Simulation summary

Q: What does r²SCAN, against HSE06's band edges give for P_i in bismuth oxysulfide in Pnnm?
A: The deepest defect level measured from the nearest band edge is 0.28 eV.